Calculated properties

Formula, System, Functional, Remark, Result
splitting of Co(CH₃)Cl* into CoCl* + CH₃* on the mixed aluminum/cobalt-terminated CoAl(110) surface, -, RPBE//rev-vdW-DF2, this method puts whole depositions too far uphill; the program warned about an electronic state, reaction energy (each species adsorbed separately) -0.79 eV
amorphous In-Ga oxide (In:Ga = 1:2), "O atom (bonded to 2 In and 2 Ga; 2.30 Å from the defect) at an O vacancy holding one H (charge +1; as H on metal; the missing O was bonded to 2 In and 1 Ga; nearest metals Ga at 1.9 Å, In at 2.2 Å, In at 2.4 Å, Ga at 3.0 Å and Ga at 3.4 Å)", DFT (r2SCAN), "not checked against measurements; a learned potential made the glass; without the cell's charged background, about 0.2 eV higher per unit of positive charge; with the core hole its sign may differ", initial-state O 1s binding-energy shift (relative to its element's mean in the defect-free film) 0.23 eV; initial-state O 1s binding-energy shift (relative to the same atom without the defect) 0.36 eV